First-principles data

r2SCAN+rVV10 predicts that C8H6BCl2N [P-1] has an electron density of states mass of 8.5 m_e, an effective density of conduction states at 300 K of 6.3e+20 per cm³, a distance to the next conduction band of 0.01 eV, a hole mass of 10 m_e, a hole density of states mass of 7.7 m_e and an effective density of valence states at 300 K of 5.3e+20 per cm³.